Calculated properties

| Formula | Case | Method | Shortest bond length between an S atom of the adsorbate and an Cu atom of the surface [Å] | Largest change in S–H bond distance upon adsorption [Å] |
|---|---|---|---|---|
| H<sub>2</sub>S/Cu(111), clean surface | not dissociated, surface concentration 1.14E14 cm-2 | r2SCAN+rVV10 | 2.36 | 0.008 |